DFT results

- rutile SnO2 [P42/mnm, #136], (110) biaxial strain, ε = +2.4%: PBEsol+D3 strain energy per atom 21.13 meV/atom, ⟨σ∥⟩ (tension positive) 11.15 GPa
- monoclinic Fr6H2BrCl3 [Cm, #8], (100) biaxial strain, ε = -1.5%: r2SCAN strain energy per atom 0.870 meV/atom, ⟨σ∥⟩ (tension positive) -0.210 GPa
- trigonal Sc2GaN3 [P-3m1, #164], (0001) biaxial strain, ε = -1%: r2SCAN strain energy per atom 3.877 meV/atom, ⟨σ∥⟩ (tension positive) -5.489 GPa
- trigonal W2CrSe4Te2 [P3m1, #156], ε_[0001] = -3.6%, uniaxial: r²SCAN+rVV10 (remark: not the ground state; doubtful) strain energy per atom 4.721 meV/atom, applied uniaxial stress (σ > 0 for tension) -2.095 GPa
- hexagonal Li10N3Br [P-6m2, #187], +2% biaxial strain in (0001), no Poisson relaxation: MACE-MPA-0+D3(BJ) (machine-learned potential) strain energy per atom 3.514 meV/atom, ⟨σ∥⟩ (tension positive) 2.186 GPa
- half-Heusler TiCoSb, ε_[110] = -2%, uniaxial: r2SCAN strain energy per atom 4.385 meV/atom, applied uniaxial stress (σ > 0 for tension) -4.204 GPa
- β-Si3N4 [P63/m, #176], under +2.25% shear between [0001] and [11-20]: r2SCAN strain energy per atom 1.797 meV/atom, stress in shear 2.460 GPa
- rhombohedral Cd8S6SeTe [R3m, #160], ε_[0001] = +2%, uniaxial: r2SCAN strain energy per atom 2.194 meV/atom, applied uniaxial stress (σ > 0 for tension) 1.325 GPa
- β-GaN, (110) biaxial strain, ε = +2.4%: PET-OMAD-S (machine-learned potential) strain energy per atom 15.18 meV/atom, ⟨σ∥⟩ (tension positive) 8.643 GPa
- ScSbO4 [Cmmm], -3% biaxial strain in the (010) plane: r2SCAN strain energy per atom 44.50 meV/atom, ⟨σ∥⟩ (tension positive) -20.86 GPa
- tetragonal AgHg2GaS4 [I-42m, #121], (001) biaxial strain, ε = -1%: r2SCAN strain energy per atom 0.733 meV/atom, ⟨σ∥⟩ (tension positive) -0.501 GPa
- γ-GaSe [R3m], +4.5% shear strain between [11-20] and [1-100]: LDA strain energy per atom 5.524 meV/atom, stress in shear 1.672 GPa
- tetragonal ZnIn2SnN4 [I-4, #82], under +6.75% shear between [100] and [001]: N12 strain energy per atom 19.01 meV/atom, stress in shear 6.287 GPa
- monoclinic LaYTa2O8 [P2, #3], +2.4% biaxial strain in (001), no Poisson relaxation: PBEsol strain energy per atom 13.69 meV/atom, ⟨σ∥⟩ (tension positive) 6.636 GPa
- monoclinic Ba2BiSbO6, ε_[100] = +3%, uniaxial: rVV10 strain energy per atom 6.694 meV/atom, applied uniaxial stress (σ > 0 for tension) 4.435 GPa
- orthorhombic BaLaAgS3 [Cmcm, #63], ε_[001] = -3%, uniaxial: PBEsol strain energy per atom 5.739 meV/atom, applied uniaxial stress (σ > 0 for tension) -2.460 GPa
- orthorhombic MgCd2Te3 [Cmc21, #36], -2.25% [001] uniaxial strain, lateral dimensions fixed: r²SCAN+D3(BJ) strain energy per atom 3.830 meV/atom, applied uniaxial stress (σ > 0 for tension) -1.607 GPa
- tetragonal CdSiBi2 [I-42d, #122], ε_[100] = +1%, uniaxial: r2SCAN strain energy per atom 0.366 meV/atom, applied uniaxial stress (σ > 0 for tension) 0.352 GPa
- orthorhombic BiSbIn2O6 [Pmn21, #31], ε_[001] = +2%, uniaxial: PBEsol strain energy per atom 2.215 meV/atom, applied uniaxial stress (σ > 0 for tension) 2.644 GPa
- tetragonal Ba2Lu2O5 [P4/mmm, #123], +3% biaxial strain in (001), no Poisson relaxation: r²SCAN+D4 strain energy per atom 27.04 meV/atom, ⟨σ∥⟩ (tension positive) 7.897 GPa
- tetragonal Ta2Co [I4/mcm, #140], (110) biaxial strain, ε = -2%: EAM (force field) strain energy per atom 10.38 meV/atom, ⟨σ∥⟩ (tension positive) -5.426 GPa
- tetragonal B3N2P [I-4m2, #119], (110) biaxial strain, ε = -0.75%: GAM strain energy per atom 1.935 meV/atom, ⟨σ∥⟩ (tension positive) -4.870 GPa
- tetragonal HfTa2WO10 [P4mm, #99], under +5.4% shear between [110] and [001]: CHGNet 0.3.0 (machine-learned potential) strain energy per atom 3.525 meV/atom, stress in shear 1.325 GPa
- CdSnZn2Te4 [I-4], +0.75% uniaxial strain along [001]: r²SCAN+D3(BJ)-ATM strain energy per atom 0.096 meV/atom, applied uniaxial stress (σ > 0 for tension) 0.121 GPa
- tetragonal HfTe [I41md, #109], under +2.25% shear between [110] and [001]: TM strain energy per atom 1.814 meV/atom, stress in shear 1.179 GPa
- MnP-type PtGe, (001) biaxial strain, ε = -1.5%: PET-OMat-S (machine-learned potential) strain energy per atom 4.695 meV/atom, ⟨σ∥⟩ (tension positive) -3.025 GPa
- cubic MgZnIn4O8 [F-43m, #216], -2.25% [111] uniaxial strain, lateral dimensions fixed: r2SCAN strain energy per atom 5.223 meV/atom, applied uniaxial stress (σ > 0 for tension) -5.895 GPa
- InAl5N4As2 [R3], +2.4% biaxial strain in the (0001) plane, other dimensions held: LDA strain energy per atom 15.29 meV/atom, ⟨σ∥⟩ (tension positive) 6.299 GPa
- Cu2InGaS4 [I-4], +3.6% shear strain between [001] and [110]: PET-OMat-S (machine-learned potential) strain energy per atom 3.292 meV/atom, stress in shear 1.471 GPa
- alpha-quartz SiO2 [P3221, #154], under +6.75% shear between [1-100] and [0001]: LDA strain energy per atom 9.769 meV/atom, stress in shear 3.838 GPa
- SiGe3O8 [P-4], +2.4% biaxial strain in the (001) plane: LDA strain energy per atom 1.331 meV/atom, ⟨σ∥⟩ (tension positive) 0.603 GPa
- tetragonal LaYV2O8 [I-4, #82], (100) biaxial strain, ε = -3%: SevenNet-0 (machine-learned potential) strain energy per atom 12.38 meV/atom, ⟨σ∥⟩ (tension positive) -5.135 GPa